Crystal	Space group	Case	Theory	Result
Hf$_{5}$Co$_{2}$Pt	Fmmm, No. 69	-	SOGGA	density of states within about 0.4 eV of the Fermi energy 1.077 states/eV per atom
ScNbSi	I4/mmm, No. 139	neutral Si vacancy defect, 30-atom supercell	r²SCAN+rVV10	density of states within about 0.4 eV of the Fermi energy 0.837 states/eV per atom
TiRhP	P31m	neutral Ti-on-Rh antisite, 27-atom cell	WC	density of states within about 0.4 eV of the Fermi energy 0.683 states/eV per atom
Nb2VWC3	R3m	-	r2SCAN meta-GGA	density of states within about 0.4 eV of the Fermi energy 0.388 states/eV per atom
Y$_{3}$TiGa$_{12}$	P4/mmm, No. 123	neutral N at an interstitial site, 32-atom supercell	MS0	density of states within about 0.4 eV of the Fermi energy 0.392 states/eV per atom
TiNbCSn	P-6m2	Pb substituting for Sn (next to 6 Nb and 6 Sn), 1 in 8	DFT-LDA	density of states within about 0.4 eV of the Fermi energy 0.549 states/eV per atom
HfTa$_{4}$VC$_{4}$	P2/m, No. 10	neutral C vacancy defect (next to 2 Hf, 3 Ta and 1 V), 30-atom supercell	r²SCAN-L	density of states within about 0.4 eV of the Fermi energy 0.400 states/eV per atom
BaLaAl2Ge2	P-3m1	Ga substituting for Al, 1 in 8	DFT-LDA	density of states within about 0.4 eV of the Fermi energy 0.458 states/eV per atom
L21 ScCu$_{2}$Ga	-	W at the Sc position, 1/8 substitution	OFR2	density of states within about 0.4 eV of the Fermi energy 0.311 states/eV per atom
Sc2Rh3Ga	P-3m1	-	r²SCAN+SOC	density of states within about 0.4 eV of the Fermi energy 0.270 states/eV per atom
Zr$_{2}$TaSeS$_{4}$Te	Cm, No. 8	-	HSE06+D3(BJ)	density of states within about 0.4 eV of the Fermi energy 0.292 states/eV per atom; ΔE$_{mix}$ vs. Cm Zr$_{2}$TaSe$_{5}$Te and Cm Zr$_{2}$TaS$_{5}$Te -3.776 meV per atom
ZrB2	P-3m1	Ni substituting for Zr, 1 in 18	HSE06 hybrid DFT	density of states within about 0.4 eV of the Fermi energy 0.131 states/eV per atom
Y$_{3}$GeTe$_{2}$	C2/m, No. 12	P at the Te position (site 1 of 3), 1/12 substitution	DFT (PBEsol)	density of states within about 0.4 eV of the Fermi energy 0.293 states/eV per atom
SrIrSi	P4/nmm, No. 129	neutral H at an interstitial site, 24-atom supercell	BEEF-vdW	density of states within about 0.4 eV of the Fermi energy 0.448 states/eV per atom
YNi$_{4}$Ga$_{6}$	P-6m2, No. 187	neutral Ni vacancy defect (8-fold site), 33-atom supercell	r²SCAN+rVV10	density of states within about 0.4 eV of the Fermi energy 0.369 states/eV per atom
TiPtCu$_{4}$	F-43m, No. 216	-	WC	density of states within about 0.4 eV of the Fermi energy 0.506 states/eV per atom